Computed values

Ca₂RhZn₃ (011̄2) (R3̄m, rhombohedral) (terminated by half a layer of Zn, with Ca beneath) was studied in r2SCAN, where its surface formation energy equals 0.91 J m-2.